With PBE, we obtain for a neutral O vacancy (3-fold site) in HfO2 in Pca21 (24-atom cell, O-rich) a formation energy E_f of 6.29 eV. With PBE, we obtain for a (11-20)-oriented film of WN (approx. thickness 7 Å, Ta instead of the outermost W) a vacuum work function of 4.42 eV. With PBE, we obtain for Ti3Se4 in P63/m a mean atomic volume of 21.7 Å³ per atom. With r²SCAN+D3(BJ), we obtain for WMoS2Te2 in Cm a hole effective mass (harmonic mean over directions) of 1.353 m_0.